Computed values

[r2SCAN+rVV10] K3CeBr7 [No. 8]: average volume per atom = 35.4 Å3/atom
[r2SCAN meta-GGA] La3Ni2Zn2 [No. 12]: average volume per atom = 23.6 Å3/atom